hexagonal La2O3, strained +3.6% in shear between [0001] and [1-100] by LDA => energy difference ΔE with respect to the unstrained lattice 4.478 meV per atom, τ 2.562 GPa
Cd5S4Se (R3m), +1% biaxial strain in the (0001) plane by Stillinger-Weber (force field) => energy difference ΔE with respect to the unstrained lattice 2.132 meV per atom, mean in-plane normal stress in the tension-positive convention 1.310 GPa
Ga2Al3BAs6 (Cm), +2.4% biaxial strain in the (010) plane, other dimensions held by GFN1-xTB (tight binding) => energy difference ΔE with respect to the unstrained lattice 11.85 meV per atom, mean in-plane normal stress in the tension-positive convention 3.594 GPa
pre-perovskite PbTiO3 (I4/m), -3.6% uniaxial strain along [001], other dimensions held by PBEsol => energy difference ΔE with respect to the unstrained lattice 13.65 meV per atom, σ_uniaxial (tensile > 0) -8.220 GPa
Pb5SnS5Se (Pm, monoclinic), +2% [100] uniaxial strain by MS-PBEl => energy difference ΔE with respect to the unstrained lattice 1.025 meV per atom, σ_uniaxial (tensile > 0) 0.669 GPa
CoNiSi2 (Pmc2_1, orthorhombic), +1% equibiaxial strain in (001), other strain components zero by GFN1-xTB (tight binding) => energy difference ΔE with respect to the unstrained lattice 2.145 meV per atom, mean in-plane normal stress in the tension-positive convention 2.439 GPa
TaWMo3 (Cm, monoclinic), biaxially strained by -1.2% in the (001) plane by EAM (force field) => energy difference ΔE with respect to the unstrained lattice 6.452 meV per atom, mean in-plane normal stress in the tension-positive convention -5.382 GPa
Pd2AuAgSn4 (P-3m1, trigonal), +1% [0001] uniaxial strain by r2SCAN (remark: doubtful) => energy difference ΔE with respect to the unstrained lattice 0.407 meV per atom
Nb2W5 (R-3m, rhombohedral), biaxially strained by +2% in the (11-20) plane by MACE-MPA-0 (machine-learned potential) => energy difference ΔE with respect to the unstrained lattice 18.14 meV per atom, mean in-plane normal stress in the tension-positive convention 8.372 GPa
Cs2PtI6 (Fm-3m, cubic), biaxially strained by -0.75% in the (111) plane by PET-MAD-S 1.6 (machine-learned potential) => energy difference ΔE with respect to the unstrained lattice 0.350 meV per atom, mean in-plane normal stress in the tension-positive convention -0.179 GPa
NbGe (Immm), -0.75% uniaxial strain along [100] by PET-MAD-S 1.6 (machine-learned potential) => energy difference ΔE with respect to the unstrained lattice 0.251 meV per atom, σ_uniaxial (tensile > 0) -0.600 GPa
CrMoCN (P3m1, trigonal), biaxially strained by -2% in the (0001) plane by SevenNet-l3i5 (machine-learned potential) => energy difference ΔE with respect to the unstrained lattice 16.77 meV per atom, mean in-plane normal stress in the tension-positive convention -14.36 GPa
Nb (Im-3m), +5.4% shear strain between [110] and [001] by r2SCAN (remark: doubtful: the k-mesh, or the interpolation on it, may be too coarse) => energy difference ΔE with respect to the unstrained lattice 1.848 meV per atom, τ 0.636 GPa
L12 PtNi3, +2% equibiaxial strain in (111), other strain components zero by MEAM (force field) => energy difference ΔE with respect to the unstrained lattice 13.50 meV per atom, mean in-plane normal stress in the tension-positive convention 8.526 GPa
Zr2SnSSe5 (Cm, monoclinic), biaxially strained by +1.6% in the (001) plane by BEEF-vdW => energy difference ΔE with respect to the unstrained lattice 3.728 meV per atom, mean in-plane normal stress in the tension-positive convention 1.293 GPa
Pt5Cu2Al7 (Cmmm), -1.6% biaxial strain in the (001) plane by r2SCAN (remark: doubtful) => energy difference ΔE with respect to the unstrained lattice 4.755 meV per atom
In5GaSe6 (Cm), +1% biaxial strain in the (001) plane by r2SCAN+D3(BJ) => energy difference ΔE with respect to the unstrained lattice 1.530 meV per atom, mean in-plane normal stress in the tension-positive convention 0.865 GPa
ZnCN2 (R-3m, rhombohedral), -2% [1-100] uniaxial strain by vdW-DF2 => energy difference ΔE with respect to the unstrained lattice 1.306 meV per atom, σ_uniaxial (tensile > 0) -1.724 GPa
Ni5Si (Cmmm, orthorhombic), +1.6% equibiaxial strain in (001), other strain components zero by PET-OMat-S (machine-learned potential) => energy difference ΔE with respect to the unstrained lattice 7.406 meV per atom, mean in-plane normal stress in the tension-positive convention 6.651 GPa
HfZrSn2S8 (C2/m, monoclinic), biaxially strained by +1.2% in the (001) plane by r2SCAN => energy difference ΔE with respect to the unstrained lattice 2.061 meV per atom, mean in-plane normal stress in the tension-positive convention 1.198 GPa
cubic CsPbCl3 (Pm-3m), +2% uniaxial strain along [110] by PBEsol => energy difference ΔE with respect to the unstrained lattice 0.660 meV per atom, σ_uniaxial (tensile > 0) 0.332 GPa
HfWMn4 (F-43m, cubic), +4.5% [111] uniaxial strain by PET-OMAD-S (machine-learned potential) => energy difference ΔE with respect to the unstrained lattice 12.39 meV per atom, σ_uniaxial (tensile > 0) 7.094 GPa
Si4Ge3Sn (Pmm2, orthorhombic), +4.5% equibiaxial strain in (010), other strain components zero by GFN1-xTB (tight binding) => energy difference ΔE with respect to the unstrained lattice 44.69 meV per atom, mean in-plane normal stress in the tension-positive convention 5.751 GPa
MgZnS2 (P-4m2), +0.75% biaxial strain in the (001) plane by vdW-DF3-opt2 => energy difference ΔE with respect to the unstrained lattice 0.491 meV per atom, mean in-plane normal stress in the tension-positive convention 0.512 GPa
delta-Ni2Si, biaxially strained by -1.5% in the (100) plane by HSE06 (remark: doubtful) => energy difference ΔE with respect to the unstrained lattice 3.890 meV per atom
BaPd2Sb2 (I4/mmm, tetragonal), +1.2% [100] uniaxial strain by PET-MAD-S 1.6 (machine-learned potential) => energy difference ΔE with respect to the unstrained lattice 1.053 meV per atom, σ_uniaxial (tensile > 0) 1.089 GPa
BaSr3O8 (Fmmm, orthorhombic), -2% [001] uniaxial strain by r2SCAN => energy difference ΔE with respect to the unstrained lattice 4.152 meV per atom, σ_uniaxial (tensile > 0) -4.115 GPa
Li6PO5I (F-43m), +2% biaxial strain in the (001) plane by MACE-MPA-0 (machine-learned potential) => energy difference ΔE with respect to the unstrained lattice 3.416 meV per atom, mean in-plane normal stress in the tension-positive convention 2.210 GPa
TiPdGe (P-62m), +2% uniaxial strain along [1-100] by PET-OMat-S (machine-learned potential) => energy difference ΔE with respect to the unstrained lattice 2.404 meV per atom, σ_uniaxial (tensile > 0) 2.393 GPa
Mg4Zn3CdSe8 (C2), +1.5% uniaxial strain along [001] by MACE-MPA-0 (machine-learned potential) => energy difference ΔE with respect to the unstrained lattice 0.926 meV per atom, σ_uniaxial (tensile > 0) 0.753 GPa
Cs4Tl4Te4SeS (P-1, triclinic), biaxially strained by -1.5% in the (001) plane by r2SCAN => energy difference ΔE with respect to the unstrained lattice 1.418 meV per atom, mean in-plane normal stress in the tension-positive convention -0.331 GPa
HfCuSiAs (P4/nmm, tetragonal), strained +1.5% in shear between [001] and [100] by PET-OMAD-S (machine-learned potential) => energy difference ΔE with respect to the unstrained lattice 0.702 meV per atom, τ 0.993 GPa